Computed values

Si(100)-(2×1), with one H on each dimer atom, band of the C-H stretch of CH bonded to two C and Ru (5 modes per cell) at the reacting site after the step Si-H* + RuCp2 → Si-Ru(C5H5)* + CpH, 1.2 nm² cell by PBEsol (remark: not checked against measurements; the product may have lower forms) => IR intensity per cell with the field normal to the surface 0.6 km/mol
low-cristobalite SiO₂(101) (single-silanol coverage: 4.9 nm⁻²), band of the Si-H stretch of SiH bonded to two N and O (one mode per cell) at the reacting site after the step O-SiMe3* + SiH(NMe2)3 → O-SiH(NMe2)2* + SiMe3(NMe2) (earlier: SiMe3(NMe2) binds at O-H and loses NMe2 as HNMe2), 1.6 nm² cell by rev-vdW-DF2 (remark: not checked against measurements; the product may have lower forms) => IR intensity per cell with the field normal to the surface 0.1 km/mol
β-Si3N4(0001) with 6.0 NH2 and 6.0 NH per nm², band of the umbrella of CH3 bonded to N (2 modes per cell) at the reacting site after the step N-Hf(NH2)(NMe2)2* + NH3 → N-Hf(NH2)2(NMe2)* + HNMe2 (earlier: Hf(NMe2)4 binds at N-H and loses NMe2 as HNMe2, then NH3 replaces the grafted group's NMe2 with NH2, releasing HNMe2), 1.5 nm² cell by PBEsol (remark: not checked against measurements; another conformer than in r2SCAN+rVV10; the product may have lower forms; rough, from few k-points) => IR intensity per cell summed over both in-plane directions 12 km/mol